Simulation summary

formula	theory	result
gas-phase oxidative addition of HI to RhH(PF<sub>3</sub>)<sub>3</sub> to form RhH<sub>2</sub>I(PF<sub>3</sub>)<sub>3</sub>	ωB97X-D3(BJ)	q(Rh) (Hirshfeld, reactant 1) -0.06 e; r(I-H) for the reacting bond of reactant 2 1.61 angstrom; MBO(I–H) for the reacting bond in the second reactant 0.99; Hirshfeld charge on I in the second reactant -0.06 e
gas-phase oxidative addition Rh(C2H4)Cp + H2S → RhH(C2H4)Cp(SH)	ωB97X-D3(BJ)	q(Rh) (Hirshfeld, reactant 1) 0.31 e; r(S-H) for the reacting bond of reactant 2 1.34 angstrom; MBO(S–H) for the reacting bond in the second reactant 0.99; Hirshfeld charge on S in the second reactant -0.13 e
gas-phase oxidative addition of CH<sub>3</sub>OH to RhH(CO)<sub>3</sub> to form RhH<sub>2</sub>(CH<sub>3</sub>O)(CO)<sub>3</sub>	ωB97X-D3(BJ)	q(Rh) (Hirshfeld, reactant 1) 0.07 e; r(O-H) for the reacting bond of reactant 2 0.96 angstrom; MBO(O–H) for the reacting bond in the second reactant 0.98; Hirshfeld charge on O in the second reactant -0.26 e
gas-phase oxidative addition of Cl<sub>2</sub> to Rh(CH<sub>2</sub>CHCH<sub>2</sub>)(CO)<sub>2</sub> to form Rh(CH<sub>2</sub>CHCH<sub>2</sub>)Cl<sub>2</sub>(CO)<sub>2</sub>	ωB97X-D3(BJ)	q(Rh) (Hirshfeld, reactant 1) 0.16 e; Cl–Cl distance of the second reactant's reacting bond 1.98 angstrom; second-reactant Cl–Cl Mayer bond order for the bond that reacts 1.10; partial atomic charge (Hirshfeld) on the reacting chlorine of the second reactant 0 e